Calculated properties

ZrAg5 (space group P4/mmm, tetragonal) by DFT (PBEsol) (remark: without LO-TO splitting) -> highest zone-center phonon frequency 183 cm⁻¹
RbPN2 (space group Fd-3m, cubic) by DFT (PBEsol) (remark: without LO-TO splitting) -> highest zone-center phonon frequency 1272 cm⁻¹